Computed values

crystal; space group; case; method; remark; γ_surf [J/m²]; experimental value
TiTaNb2C4; P4mm; (110) surface, 6.6 Å film; PET-MAD-S 1.6 (machine-learned potential); -; 1.7; -
TlSe-type TlInS2(100); -; 7.7 Å film; PBEsol; -; 0.2; -
tetragonal CuBiOTe(100); P4/nmm, tetragonal; 8.0 Å film; PET-OMat-S (machine-learned potential); -; 0.3; -
monoclinic HfO2(001); -; 10.4 Å film; PBEsol; -; 1.7; -
Pb4SnSe5; R-3m; (11-20) surface, 8.6 Å film; PBE; doubtful: it includes the strain energy of another functional's geometry; 0.3; -
LaYO3; C2/m; (001) surface, 5.7 Å film; LDA; -; 0.9; -
tetragonal RuNiAl3(110); I4mm, tetragonal; 8.7 Å film; PET-OMat-S (machine-learned potential); -; 1.6; -
Ta2C; R-3m; (10-11) surface, 13.2 Å film; PBEsol; doubtful: the cells may differ in a second way, such as a distortion that only some of them made, so their differences needn't come from the stated change; 2.7; -
TaGe2; P6222; (0001) surface, 13.6 Å film; MACE-MPA-0 (machine-learned potential); -; 1.5; -
cubic Na3PS4(001); -; 13.8 Å film; PET-OMat-S+D3(BJ) (machine-learned potential); -; 0.5; -
rhombohedral Ti2Pt2GeSi(11-20); R3m, rhombohedral; 4.2 Å film; PET-MAD-S 1.6 (machine-learned potential); -; 2.0; -
tetragonal ordered Sn0.5Si0.5O2(100); I-4, tetragonal; 10.5 Å film; PET-OMAD-S (machine-learned potential); -; 0.6; -
BaNi2As2; C2/m; (001) surface, 7.8 Å film; PBEsol; -; 0.7; -
rhombohedral Be3CdS3Se(11-20); R3m, rhombohedral; 9.0 Å film; PET-OMat-S (machine-learned potential); -; 0.1; -
ScPdZnAl; F-43m; (110) surface, 6.8 Å film; PBEsol; doubtful: it includes the strain energy of another functional's geometry; 1.4; -
zinc-blende InSb; F-43m; (110) surface, 11.5 Å film; vdW-DF-C09; -; 0.5; -
tetragonal ordered Hf0.5Ti0.5O2(110); I4_1md, tetragonal; 9.4 Å film; PBE; doubtful: it includes the strain energy of another functional's geometry; 0.8; -
orthorhombic TaWGeSi3(010); Amm2, orthorhombic; 6.9 Å film; PET-OMat-S (machine-learned potential); -; 1.8; -
monoclinic GeSiN2O(100); P2_1, monoclinic; 9.7 Å film; PBE; -; 1.6; -
monoclinic KY2AgO4(010); C2/m, monoclinic; 8.6 Å film; PBEsol; -; 1.1; -
orthorhombic TaMo2(110); Fmmm, orthorhombic; 3.9 Å film; AM05; doubtful: it includes the strain energy of another functional's geometry; 3.4; -
α-Fe(001); -; 18.4 Å film; EAM (force field); -; 1.8; Fe (Im-3m): mean surface energy 1.95 J/m² (in ultra high vacuum or helium)
hexagonal RbBa2PCl2(11-20); P-6m2, hexagonal; 8.9 Å film; PET-OMAD-S (machine-learned potential); -; 0.4; -
orthorhombic ordered Sn0.5Ge0.5O2(100); Cmmm, orthorhombic; 9.8 Å film; PBE; -; 1.0; -